Simulation summary

We ran DFT-PBE on Fe5B2Sn [I4/mcm] and found that its density is 7.527 g/cm³, its mean distance to the nearest neighbour is 2.130 Å, its lattice constant a is 5.511 Å, its lattice constant c is 12.19 Å and its mean distance from the Sn site to its 10 nearest neighbours is 2.721 Å.